At the DFT (PBEsol) level, WSnS4 [Imma] (-3% biaxial strain in the (001) plane, other dimensions held) shows a near-Fermi-level density of states (DOS, window half-width ≈ 0.4 eV) of 0.406 states/eV per atom, an energy relative to the unstrained structure of 12.77 meV per atom and an average in-plane stress (tensile positive) of -3.191 GPa.
According to DFT (PBE), HfPtSe4 [P-3m1] has a near-Fermi-level density of states (DOS, window half-width ≈ 0.4 eV) of 0.147 states/eV per atom.
At the DFT-LDA level, Co1 Cu1 Te4 [P21/c] shows a near-Fermi-level density of states (DOS, window half-width ≈ 0.4 eV) of 0.426 states/eV per atom.
At the DFT (PBEsol) level, Fe1 Ga2 Se4 [I-42m] shows a near-Fermi-level density of states (DOS, window half-width ≈ 0.4 eV) of 0.358 states/eV per atom and a largest local magnetic moment (spin contribution) of 3.057 μB.
At the DFT (PBE) level, Mo1 O9 Se2 [Cmmm] (remark: doubtful) shows a near-Fermi-level density of states (DOS, window half-width ≈ 0.4 eV) of 0.316 states/eV per atom.
According to DFT (PBE), Al6 Co1 Ni5 [P2/m] (-2.4% biaxial strain in the (001) plane) has a near-Fermi-level density of states (DOS, window half-width ≈ 0.4 eV) of 0.487 states/eV per atom, a spin polarization around the Fermi energy of 0.28 %, a largest local magnetic moment (spin contribution) of 0.136 μB, an energy relative to the unstrained structure of 9.019 meV per atom and an average in-plane stress (tensile positive) of -5.189 GPa.
According to DFT (PBE), Hf1 Ta1 [R-3m] has a near-Fermi-level density of states (DOS, window half-width ≈ 0.4 eV) of 1.607 states/eV per atom and an E − E(Cmmm ordering) of 8.385 meV per atom.
At the DFT (PBEsol) level, Ag3 Al3 F6 N2 [P-4m2] (at 8 GPa) shows a near-Fermi-level density of states (DOS, window half-width ≈ 0.4 eV) of 0.175 states/eV per atom.